clean GaN(10$\bar{1}$0) slab, C atom (in C5HF6O2; bonded to 3 F and C; C-F 1.34 to 1.35 Å, C-C 1.56 Å) of reacted hexafluoroacetylacetone (enol) (split into C5HF6O2 (on Ga and N) and H (on N)), adsorbed at a surface density of 1.01 × 10¹⁴ per cm²; r²SCAN+rVV10 (remark: other products may be lower); height h above the top non-H atom of the adsorbate-free slab: 2.4 angstrom
Ir(111)-(2×2)-O (θ = 1/4, fcc sites), C atom (bonded to H, C and 2 Co, and to Ir of the surface) of intact adsorbed dicobalt hexacarbonyl tert-butylacetylene, adsorbed at a surface density of 0.98 × 10¹⁴ per cm²; r²SCAN+rVV10 (remark: at best metastable, as a reacted form is lower); height h above the top non-H atom of the adsorbate-free slab: 0.9 angstrom
hydroxyl-covered monoclinic HfO$_{2}$($\bar{1}$11) with OH densities of 2.3 nm⁻² (terminal) and 2.3 nm⁻² (bridging), Cl atom (bonded to Si, and to Hf of the surface; Cl-Si 2.30 Å, Cl-surface Hf 2.69 Å) of intact adsorbed SiMeCl3, adsorbed at a surface density of 0.76 × 10¹⁴ per cm²; r²SCAN+rVV10 (remark: at best metastable, as a reacted form is lower); height h above the top non-H atom of the adsorbate-free slab: 0.8 angstrom
bare β-Ga$_{2}$O$_{3}$ (010) surface, N atom (bonded to 2 C and Hf, and to Ga of the surface; N-C 1.49 to 1.50 Å, N-Hf 2.20 Å, N-surface Ga 2.02 Å) of intact adsorbed HfCp(NMe2)3, adsorbed at a surface density of 0.73 × 10¹⁴ per cm²; r²SCAN+rVV10 (remark: the surface is metastable, as it has a lower form; partly dissociated, with a bond stretched by over 18%; a bond of the surface opens); height h above the top non-H atom of the adsorbate-free slab: 1.7 angstrom
bare Cu(111), F atom (bonded to Nb; F-Nb 1.84 Å) of intact adsorbed NbF5, coverage 1.14 per nm²; r²SCAN+rVV10; height h above the top non-H atom of the adsorbate-free slab: 4.7 angstrom
clean, distorted cubic TaN(100) surface, O atom (bonded to C, and to Ta of the surface; O-C 1.28 Å, O-surface Ta 2.11 Å; one of 2 alike) of intact adsorbed W(CO)6, adsorbed at a surface density of 0.65 × 10¹⁴ per cm²; r²SCAN+rVV10 (remark: the thin slab distorts; the surface is metastable, as it has a lower form; a lower magnetic state wasn't used); height h above the top non-H atom of the adsorbate-free slab: 1.5 angstrom